First-principles data

BiFe2F9 (P321, No. 150), at the lattice parameters of BiCo2F9 by optB88-vdW → magnetic moment 0.83 μB/atom
BeCd2SeTe2 (Imm2), on the lattice of BeZn2SeTe2 by PBEsol (remark: doubtful) → directionally averaged hole effective mass (harmonic mean) 0.244 m₀
CuGe2 (C2/m, No. 12) by r²SCAN → volume per atom 16.5 Å^3/atom
KPH (P1, No. 1), +3% [100] uniaxial strain, lateral dimensions fixed by r²SCAN (remark: doubtful: this method may have relaxed the cell to another structure than the given one) → me* 0.52 m₀
chalcopyrite CdSnP2 (I-42d) by LDA → me* 0.03 m₀; vs experiment: electron mass = 0.036 m_e (chalcopyrite, 300 K)
ScAuAl (P-62c), +1.6% biaxial strain in the (10-10) plane by PBEsol (remark: doubtful: the k-mesh, or the interpolation on it, may be too coarse) → energy difference ΔE with respect to the unstrained lattice 5.080 meV/atom
nitrogen (N) (C222_1, No. 20), at 1.5 GPa by r²SCAN+D3(BJ) → volume per atom 16.2 Å^3/atom
RbCuC2 (P4/mmm, No. 123) by MGGAC (remark: doubtful) → directionally averaged hole effective mass (harmonic mean) 1.097 m₀